Calculated properties

1. InGaZnO$_4$ (amorphous, quench rate = 3 K/ps), O atom (neighbours Zn at 1.91 Å (which has 4 O), In at 2.07 Å (5 O), In at 2.07 Å (6 O); 2.41 Å from the defect) at interstitial H (charge 0; as H on metal; nearest metals Zn at 1.7 Å, Zn at 1.7 Å, Ga at 2.8 Å, In at 3.1 Å and In at 3.2 Å): LAK on r²SCAN geometries (remark: a learned potential made the glass; the structure isn't a minimum in HSE06; this form is never the stable one in HSE06) Fermi contact coupling A$_{iso}$ of ¹⁷O -40.8 MHz, ¹⁷O hyperfine tensor eigenvalue closest to zero -13.1 MHz, intermediate-magnitude ¹⁷O A-tensor principal component -13.5 MHz, principal ¹⁷O hyperfine coupling constant of largest magnitude -95.9 MHz